r2SCAN-D4//ωB97X-D3(BJ) gives the electron-induced dipolar dissociation of gaseous BCl2(NSi2H6) into BCl2⁺ and NSi2H6⁻ (remark: not checked against measurements) a thermochemical threshold energy at 0 K of 10.04 eV.